DFT results

Task: estimate the r²SCAN+rVV10 result for a gain peak (mostly the bend of OH bonded to Hf and Si) in the infrared difference spectrum (after less before, reacting groups only, field normal to the surface, 20 cm-1 line width) of the step Al-O-H* + HfCl4 → Al-O-HfCl3* + HCl (earlier: AlMe3 monomer binds at O-H and loses Me as CH4, then H2O replaces the grafted group's Me with OH, releasing CH4 (twice)) on low-cristobalite SiO$_{2}$(101) (single-silanol coverage: 4.9 nm⁻²) (in-plane cell area of 1.6 nm²) (remark: not checked against measurements; the product may have lower forms).
Answer: increase in infrared intensity per cell (equivalent single line of the same height) 82 km/mol